Computed values

Sr2EuCu2GaO7 (Ima2) / r2SCAN meta-GGA / rms displacement of Cu along the a axis at 298 K: 0.092 Å / square root of the b-axis mean-square displacement of Cu at 298 K: 0.059 Å / rms vibrational amplitude of copper in the c direction at 298 K: 0.059 Å / rms displacement of Ga along the a axis at 298 K: 0.066 Å / square root of the b-axis mean-square displacement of Ga at 298 K: 0.080 Å / rms vibrational amplitude of gallium in the c direction at 298 K: 0.077 Å
PdSmKO3 (C2/m) / r2SCAN meta-GGA / rms displacement of Pd along the a axis at 298 K: 0.062 Å / square root of the b-axis mean-square displacement of Pd at 298 K: 0.056 Å / rms vibrational amplitude of palladium in the c direction at 298 K: 0.084 Å / rms displacement of O along the a axis at 298 K: 0.083 Å / square root of the b-axis mean-square displacement of O at 298 K: 0.081 Å / rms vibrational amplitude of oxygen in the c direction at 298 K: 0.109 Å
TlZn(SO4)Cl (P21/c) / r2SCAN meta-GGA / rms displacement of S along the a axis at 298 K: 0.134 Å / square root of the b-axis mean-square displacement of S at 298 K: 0.117 Å / rms vibrational amplitude of sulfur in the c direction at 298 K: 0.124 Å / rms displacement of Cl along the a axis at 298 K: 0.144 Å / square root of the b-axis mean-square displacement of Cl at 298 K: 0.180 Å / rms vibrational amplitude of chlorine in the c direction at 298 K: 0.180 Å
MgCs2H4 (Pnma) / r2SCAN meta-GGA / rms displacement of H along the a axis at 298 K: 0.233 Å / square root of the b-axis mean-square displacement of H at 298 K: 0.256 Å / rms vibrational amplitude of hydrogen in the c direction at 298 K: 0.260 Å
Co3LaO6 (C2/m) / r2SCAN+U / rms displacement of La along the a axis at 298 K: 0.083 Å / square root of the b-axis mean-square displacement of La at 298 K: 0.084 Å / rms vibrational amplitude of lanthanum in the c direction at 298 K: 0.062 Å / rms displacement of Co along the a axis at 298 K: 0.049 Å / square root of the b-axis mean-square displacement of Co at 298 K: 0.049 Å / rms vibrational amplitude of cobalt in the c direction at 298 K: 0.061 Å
InAg2YO4 (P-3m1) / r2SCAN meta-GGA / rms vibrational amplitude of silver in the c direction at 298 K: 0.077 Å / √⟨u_⊥c²⟩ of Ag at 298 K: 0.150 Å / rms vibrational amplitude of yttrium in the c direction at 298 K: 0.120 Å / √⟨u_⊥c²⟩ of Y at 298 K: 0.066 Å / rms vibrational amplitude of indium in the c direction at 298 K: 0.087 Å / √⟨u_⊥c²⟩ of In at 298 K: 0.073 Å
La4MgSi3O13 (P63) / r2SCAN meta-GGA / rms vibrational amplitude of lanthanum in the c direction at 298 K: 0.068 Å / √⟨u_⊥c²⟩ of La at 298 K: 0.073 Å / rms vibrational amplitude of magnesium in the c direction at 298 K: 0.080 Å / √⟨u_⊥c²⟩ of Mg at 298 K: 0.093 Å / rms vibrational amplitude of silicon in the c direction at 298 K: 0.070 Å / √⟨u_⊥c²⟩ of Si at 298 K: 0.066 Å
ZnInON (Pmc21) / r2SCAN meta-GGA / rms displacement of Zn along the a axis at 298 K: 0.081 Å / square root of the b-axis mean-square displacement of Zn at 298 K: 0.086 Å / rms vibrational amplitude of zinc in the c direction at 298 K: 0.086 Å / rms displacement of In along the a axis at 298 K: 0.076 Å / square root of the b-axis mean-square displacement of In at 298 K: 0.083 Å / rms vibrational amplitude of indium in the c direction at 298 K: 0.082 Å
InGa2N3 (Cmc21) / r2SCAN meta-GGA / rms displacement of N along the a axis at 298 K: 0.066 Å / square root of the b-axis mean-square displacement of N at 298 K: 0.066 Å / rms vibrational amplitude of nitrogen in the c direction at 298 K: 0.068 Å
Hg6Si2O7 (C2/m) / r2SCAN meta-GGA / rms displacement of O along the a axis at 298 K: 0.093 Å / square root of the b-axis mean-square displacement of O at 298 K: 0.143 Å / rms vibrational amplitude of oxygen in the c direction at 298 K: 0.137 Å
K2Co3V2O10H2 (C2/m) / r2SCAN+U / rms displacement of K along the a axis at 298 K: 0.115 Å / square root of the b-axis mean-square displacement of K at 298 K: 0.143 Å / rms vibrational amplitude of potassium in the c direction at 298 K: 0.103 Å / rms displacement of Co along the a axis at 298 K: 0.093 Å / square root of the b-axis mean-square displacement of Co at 298 K: 0.077 Å / rms vibrational amplitude of cobalt in the c direction at 298 K: 0.080 Å
BaW2O6 (C2/m) / r2SCAN+U / rms displacement of O along the a axis at 298 K: 0.108 Å / square root of the b-axis mean-square displacement of O at 298 K: 0.101 Å / rms vibrational amplitude of oxygen in the c direction at 298 K: 0.111 Å
Fe4O5 (Cmcm) / r2SCAN+U / rms displacement of Fe along the a axis at 298 K: 0.069 Å / square root of the b-axis mean-square displacement of Fe at 298 K: 0.072 Å / rms vibrational amplitude of iron in the c direction at 298 K: 0.074 Å / rms displacement of O along the a axis at 298 K: 0.076 Å / square root of the b-axis mean-square displacement of O at 298 K: 0.075 Å / rms vibrational amplitude of oxygen in the c direction at 298 K: 0.077 Å
potassium sulfamate (KNH2SO3) (Pbcm) / r2SCAN meta-GGA / rms displacement of O along the a axis at 298 K: 0.169 Å / square root of the b-axis mean-square displacement of O at 298 K: 0.157 Å / rms vibrational amplitude of oxygen in the c direction at 298 K: 0.151 Å
Ba2OBr2 (Ibam) / r2SCAN+rVV10 / rms displacement of Ba along the a axis at 298 K: 0.147 Å / square root of the b-axis mean-square displacement of Ba at 298 K: 0.132 Å / rms vibrational amplitude of barium in the c direction at 298 K: 0.116 Å / rms displacement of O along the a axis at 298 K: 0.133 Å / square root of the b-axis mean-square displacement of O at 298 K: 0.139 Å / rms vibrational amplitude of oxygen in the c direction at 298 K: 0.110 Å
Y2GeTe4 (C2/m) / r2SCAN+rVV10 / rms displacement of Te along the a axis at 298 K: 0.111 Å / square root of the b-axis mean-square displacement of Te at 298 K: 0.107 Å / rms vibrational amplitude of tellurium in the c direction at 298 K: 0.108 Å
lanthanum tantalate (LaTaO4) (C2/c) / r2SCAN meta-GGA / rms displacement of La along the a axis at 298 K: 0.068 Å / square root of the b-axis mean-square displacement of La at 298 K: 0.068 Å / rms vibrational amplitude of lanthanum in the c direction at 298 K: 0.072 Å / rms displacement of Ta along the a axis at 298 K: 0.063 Å / square root of the b-axis mean-square displacement of Ta at 298 K: 0.068 Å / rms vibrational amplitude of tantalum in the c direction at 298 K: 0.058 Å
Fe2SrO4 (P21/m) / r2SCAN+U / rms displacement of O along the a axis at 298 K: 0.072 Å / square root of the b-axis mean-square displacement of O at 298 K: 0.078 Å / rms vibrational amplitude of oxygen in the c direction at 298 K: 0.074 Å
CrInMgO4 (P4122) / r2SCAN+U / rms vibrational amplitude of magnesium in the c direction at 298 K: 0.072 Å / √⟨u_⊥c²⟩ of Mg at 298 K: 0.070 Å / rms vibrational amplitude of indium in the c direction at 298 K: 0.067 Å / √⟨u_⊥c²⟩ of In at 298 K: 0.065 Å / rms vibrational amplitude of chromium in the c direction at 298 K: 0.058 Å / √⟨u_⊥c²⟩ of Cr at 298 K: 0.058 Å
KZnP (P63/mmc) / r2SCAN meta-GGA / rms vibrational amplitude of potassium in the c direction at 298 K: 0.124 Å / √⟨u_⊥c²⟩ of K at 298 K: 0.133 Å / rms vibrational amplitude of zinc in the c direction at 298 K: 0.112 Å / √⟨u_⊥c²⟩ of Zn at 298 K: 0.091 Å / rms vibrational amplitude of phosphorus in the c direction at 298 K: 0.140 Å / √⟨u_⊥c²⟩ of P at 298 K: 0.082 Å
Bi2MgSr2 (Cmc21) / r2SCAN+rVV10 / rms displacement of Sr along the a axis at 298 K: 0.114 Å / square root of the b-axis mean-square displacement of Sr at 298 K: 0.131 Å / rms vibrational amplitude of strontium in the c direction at 298 K: 0.154 Å / rms displacement of Mg along the a axis at 298 K: 0.110 Å / square root of the b-axis mean-square displacement of Mg at 298 K: 0.125 Å / rms vibrational amplitude of magnesium in the c direction at 298 K: 0.140 Å
SnZnAg2Te4 (I-4) / r2SCAN+rVV10 / rms vibrational amplitude of silver in the c direction at 298 K: 0.178 Å / √⟨u_⊥c²⟩ of Ag at 298 K: 0.179 Å / rms vibrational amplitude of zinc in the c direction at 298 K: 0.141 Å / √⟨u_⊥c²⟩ of Zn at 298 K: 0.148 Å / rms vibrational amplitude of tin in the c direction at 298 K: 0.116 Å / √⟨u_⊥c²⟩ of Sn at 298 K: 0.123 Å
KSrAsO4·8H2O (I41md) / r2SCAN meta-GGA / rms vibrational amplitude of potassium in the c direction at 298 K: 0.152 Å / √⟨u_⊥c²⟩ of K at 298 K: 0.134 Å / rms vibrational amplitude of strontium in the c direction at 298 K: 0.131 Å / √⟨u_⊥c²⟩ of Sr at 298 K: 0.109 Å / rms vibrational amplitude of hydrogen in the c direction at 298 K: 0.190 Å / √⟨u_⊥c²⟩ of H at 298 K: 0.171 Å
ZnMnAlS4 (Imma) / r2SCAN meta-GGA / rms displacement of Al along the a axis at 298 K: 0.101 Å / square root of the b-axis mean-square displacement of Al at 298 K: 0.090 Å / rms vibrational amplitude of aluminum in the c direction at 298 K: 0.090 Å / rms displacement of S along the a axis at 298 K: 0.096 Å / square root of the b-axis mean-square displacement of S at 298 K: 0.088 Å / rms vibrational amplitude of sulfur in the c direction at 298 K: 0.086 Å
molybdenum ferrite (Fe2MoO4) (C2/m) / r2SCAN+U / rms displacement of O along the a axis at 298 K: 0.078 Å / square root of the b-axis mean-square displacement of O at 298 K: 0.078 Å / rms vibrational amplitude of oxygen in the c direction at 298 K: 0.076 Å
Al2GeO5 (Cmcm) / r2SCAN meta-GGA / rms displacement of Al along the a axis at 298 K: 0.057 Å / square root of the b-axis mean-square displacement of Al at 298 K: 0.062 Å / rms vibrational amplitude of aluminum in the c direction at 298 K: 0.065 Å / rms displacement of Ge along the a axis at 298 K: 0.055 Å / square root of the b-axis mean-square displacement of Ge at 298 K: 0.057 Å / rms vibrational amplitude of germanium in the c direction at 298 K: 0.053 Å
PtNa2Se2 (Cmc21) / r2SCAN meta-GGA / rms displacement of Na along the a axis at 298 K: 0.161 Å / square root of the b-axis mean-square displacement of Na at 298 K: 0.142 Å / rms vibrational amplitude of sodium in the c direction at 298 K: 0.166 Å / rms displacement of Pt along the a axis at 298 K: 0.082 Å / square root of the b-axis mean-square displacement of Pt at 298 K: 0.107 Å / rms vibrational amplitude of platinum in the c direction at 298 K: 0.101 Å
CdZnSe2 (Pmn21) / r2SCAN+rVV10 / rms displacement of Cd along the a axis at 298 K: 0.141 Å / square root of the b-axis mean-square displacement of Cd at 298 K: 0.131 Å / rms vibrational amplitude of cadmium in the c direction at 298 K: 0.146 Å / rms displacement of Zn along the a axis at 298 K: 0.122 Å / square root of the b-axis mean-square displacement of Zn at 298 K: 0.124 Å / rms vibrational amplitude of zinc in the c direction at 298 K: 0.121 Å
GaInCu2Se4 (I-42m) / r2SCAN meta-GGA / rms vibrational amplitude of selenium in the c direction at 298 K: 0.098 Å / √⟨u_⊥c²⟩ of Se at 298 K: 0.100 Å
SnHfS3 (Pnma) / r2SCAN+rVV10 / rms displacement of Hf along the a axis at 298 K: 0.108 Å / square root of the b-axis mean-square displacement of Hf at 298 K: 0.081 Å / rms vibrational amplitude of hafnium in the c direction at 298 K: 0.104 Å / rms displacement of Sn along the a axis at 298 K: 0.136 Å / square root of the b-axis mean-square displacement of Sn at 298 K: 0.120 Å / rms vibrational amplitude of tin in the c direction at 298 K: 0.178 Å
Mn3SiO4F2 (Pnma) / r2SCAN+U / rms displacement of Mn along the a axis at 298 K: 0.084 Å / square root of the b-axis mean-square displacement of Mn at 298 K: 0.084 Å / rms vibrational amplitude of manganese in the c direction at 298 K: 0.086 Å / rms displacement of Si along the a axis at 298 K: 0.077 Å / square root of the b-axis mean-square displacement of Si at 298 K: 0.073 Å / rms vibrational amplitude of silicon in the c direction at 298 K: 0.064 Å
monoclinic Lu2O3 (C2/m) / r2SCAN meta-GGA / rms displacement of Lu along the a axis at 298 K: 0.070 Å / square root of the b-axis mean-square displacement of Lu at 298 K: 0.060 Å / rms vibrational amplitude of lutetium in the c direction at 298 K: 0.066 Å / rms displacement of O along the a axis at 298 K: 0.084 Å / square root of the b-axis mean-square displacement of O at 298 K: 0.074 Å / rms vibrational amplitude of oxygen in the c direction at 298 K: 0.077 Å